DFT results

Calculations on W2B on c-BN(001) with r2SCAN with HSE06 band edges (remark: this method failed its lab check) yield an E$_{c}$ − E$_{F}$ at the interface of 3.14 eV and an E$_{F}$ − E$_{v}$ at the interface of 2.64 eV. Calculations on Ta2AlC on AlSb(001) with r2SCAN with HSE06 band edges (remark: this method failed its lab check) yield an E$_{c}$ − E$_{F}$ at the interface of 0.68 eV and an E$_{F}$ − E$_{v}$ at the interface of 0.89 eV. Calculations on an a-Si$_{0.9}$Be$_{0.1}$O$_{1.9}$/4H-SiC gate stack with r2SCAN with hybrid band edges (remark: a learned potential made the glass; this method failed a lab check: barrier for electrons) yield a conduction band offset (Si$_{0.9}$Be$_{0.1}$O$_{1.9}$ relative to 4H-SiC) of 2.907 eV. With r2SCAN+rVV10 with HSE06 band edges, we obtain for a tetragonal CoPt (001)/tetragonal BaHfN$_{2}$ (001) Schottky contact (remark: this method failed a lab check: a barrier's change between two metals on one substrate) an E$_{c}$ − E$_{F}$ at the interface of 1.80 eV and an E$_{F}$ − E$_{v}$ at the interface of 0.34 eV.